Computed values

Nb$_2$TaZrN$_4$ (P$\bar{6}$m2), +3% uniaxial strain along [0001]; PET-MAD-S 1.6 (machine-learned potential); volume: 11 Å³/atom
MnTe (P6$_3$/mmc), +2% biaxial strain in the (0001) plane; DFT-PBEsol (remark: doubtful); lattice constant c: 6.090 Å; longest distance from Mn to its first shell of neighbours: 3.045 Å [experiment: unstrained MnTe (NiAs type, P63/mmc): a = 4.12, c = 6.69 Å]